Computed values

r²SCAN run on Sr4AgAu [P4/mmm] finished: gold electric field gradient (V_zz) = 4.12 ×10²¹ V/m², EFG asymmetry (Au) = 0.00
r2SCAN0 run on Ti2GeC MAX phase [P63/mmc] finished: E_f = -0.89 eV per atom
r2SCAN+rVV10 run on PaHgCl4 [#74] finished: mercury electric field gradient (V_zz) = -2.51 ×10²¹ V/m², EFG asymmetry (Hg) = 0.28, Hg quadrupolar coupling constant C_Q (absolute value) = 23.5 MHz, Hg NQR frequency ν_NQR (highest line) = 11.9 MHz
HSE06 with spin–orbit coupling run on NaP15 [P-1] finished: intrinsic electrical conductivity in the most conductive direction divided by the relaxation time at 900 K = 6.2e-05 ×10¹⁸ per Ω m s, second-highest principal conductivity over scattering time at 900 K without doping = 2.8e-05 ×10¹⁸ per Ω m s, undoped σ/τ along the least conducting axis at 900 K = 1.8e-05 ×10¹⁸ per Ω m s
r2SCAN+rVV10 with HSE06 band edges run on PbI2/ZrNI van der Waals heterostructure finished: conduction band offset (PbI2 relative to ZrNI) = -0.116 eV
r²SCAN run on Ir2RhMg8 [#71] finished: EFG asymmetry (Rh) = 0.57, iridium electric field gradient (V_zz) = -9.02 ×10²¹ V/m², EFG asymmetry (Ir) = 0.76, Ir quadrupolar coupling constant C_Q (absolute value) = 178 MHz, Ir NQR frequency ν_NQR (highest line) = 97.2 MHz
r²SCAN run on Hg3Gd [#194] finished: Hg quadrupolar coupling constant C_Q (absolute value) = 121 MHz, Hg NQR frequency ν_NQR (highest line) = 69.2 MHz
r2SCAN+rVV10 run on ML ZrS3/IrTe2 finished: E_vac(with sheet) − E_vac(without sheet) = 0.061 eV
r2SCAN with spin–orbit coupling run on CrNiRu [P21/m] finished: orbital magnetic moment of chromium with spins along the b axis = -0.004 μB, orbital magnetic moment of ruthenium with spins along the b axis = 0.024 μB, m_orb(Cr) for M ∥ [1 0 0.83] = -0.005 μB, m_orb(Ru) for M ∥ [1 0 0.83] = 0.027 μB
r2SCAN+rVV10 with HSE06 band edges run on BAs(110)/Pb2ZrTiO6(100) [perovskite (110)] heterointerface (remark: this method missed its lab check) finished: conduction band offset (BAs relative to Pb2ZrTiO6) = 0.60 eV
a learned potential run on amorphous germanium-antimony-selenium-sulfur (12 at.% Ge, 11 at.% Sb, 51.6 at.% Se and 25.4 at.% S) finished: average coordination number = 2.361
r²SCAN run on Ir3NiCa2 [#166] finished: Ni quadrupolar coupling constant C_Q (absolute value) = 0.314 MHz, Ni NQR frequency ν_NQR (highest line) = 0.157 MHz, iridium electric field gradient (V_zz) = -18.7 ×10²¹ V/m², EFG asymmetry (Ir) = 0.60, Ir quadrupolar coupling constant C_Q (absolute value) = 369 MHz, Ir NQR frequency ν_NQR (highest line) = 195 MHz
r2SCAN+rVV10 with HSE06 band edges run on LaSrSbTe [#160] finished: n-type Fermi-level limit below the conduction band edge = -0.26 eV
r²SCAN run on AuCrS2O8 [#12], 197Au Mössbauer effect finished: ΔE_Q(Au) = -2.55 mm/s, gold electric field gradient (V_zz) = -24.0 ×10²¹ V/m², EFG asymmetry (Au) = 0.12
r²SCAN run on AuPd3Y4 [#25] finished: gold electric field gradient (V_zz) = -18.0 ×10²¹ V/m², EFG asymmetry (Au) = 0.78, Au quadrupolar coupling constant C_Q (absolute value) = 239 MHz, Au NQR frequency ν_NQR (highest line) = 131 MHz
r2SCAN+rVV10 run on NbAs(001)/Cu3VS4(100) (remark: this method failed a lab check: work of separation) finished: separation work = 0.35 J m⁻²
r²SCAN run on U2Ru3Be [R-3m] finished: real part of the dielectric function at 633 nm = -0.98
r2SCAN with spin–orbit coupling run on NiPt2Se6 [C2/m] (remark: The undoped crystal's own electrons and holes change the coefficient by 10 μV/K or more up to 10²⁰ per cm³ at 300 K, up to 10²⁰ at 600 K and up to 10²¹ at 900 K, and the second set's often at heavier doping and lower temperature too. Those values, of which some even have their sign reversed, hang on the overlap, and on giving electrons and holes the same relaxation time. r2SCAN can close a real gap. HSE06 gives these bands a gap of 0.11 eV) finished: Seebeck coefficient at zero doping and 300 K with 1/τ(E) ∝ DOS(E) = 1 μV K⁻¹
r2SCAN+U run on Eu2PI [#166] finished: Θ_CW = -15 K
r²SCAN run on IrW5Ta6 [#71] finished: iridium electric field gradient (V_zz) = 3.08 ×10²¹ V/m², EFG asymmetry (Ir) = 0.08, Ir quadrupolar coupling constant C_Q (absolute value) = 60.7 MHz, Ir NQR frequency ν_NQR (highest line) = 30.4 MHz
r2SCAN with spin–orbit coupling run on Fe5MoTi6 [#65] finished: magnetocrystalline anisotropy K = 0.027 MJ/m³, magnetic anisotropy ΔE = 0.0056 meV per magnetic atom
r2SCAN with spin–orbit coupling run on Ru2FeZr3 [#123] finished: iron orbital moment m_orb for S ∥ c = 0.027 μB, μ_orb of Fe (spins ∥ a) = 0.024 μB
r2SCAN with HSE06 band edges run on HfO2 [Pca21], interstitial O, in the growth that favours it most finished: midgap formation energy = 1.17 eV
r²SCAN run on Ra2AmTaO6 [R-3] finished: in-plane (ab) electron effective mass = 3.8 m0, conduction-band effective mass along c = 3.4 m0